Al (space group Fm-3m, no. 225) (in tension along [211], other stresses relaxed) was studied in PBEsol (remark: not checked against measurements; in r2SCAN an instability sets in before the peak), where its engineering strain at the peak of the tensile stress–strain curve equals 17.5 %.